Ta3C2(11-20) surface (R-3m), film thickness 9.4 Å | r2SCAN | surface energy γ 3.64 J/m2
Co2AgSn4(0001) surface (R-3m), film thickness 9.0 Å | r2SCAN | surface energy γ 0.92 J/m2
Ru2IrSi3 (P4/mmm), (110) surface, 6.3 Å film | PET-OMAD-S (machine-learned potential) | surface energy γ 1.36 J/m2
BaCa2P2(10-11) surface (P-3m1), film thickness 14.5 Å | r2SCAN | surface energy γ 0.51 J/m2
InGaPAs(010) surface (Pmm2), film thickness 18.3 Å | PBEsol | surface energy γ 0.66 J/m2
InSb(101) surface (P42/mnm), film thickness 12.0 Å | LDA (remark: doubtful: it includes the strain energy of another functional's geometry) | surface energy γ 0.46 J/m2
Zr5AlPb2(101) surface (I4/mcm), film thickness 9.9 Å | HSE06 (remark: doubtful: it includes the strain energy of another functional's geometry) | surface energy γ 1.62 J/m2
AcOBr(100) surface (P4/nmm), film thickness 4.3 Å | MACE-MPA-0 (machine-learned potential) | surface energy γ 0.41 J/m2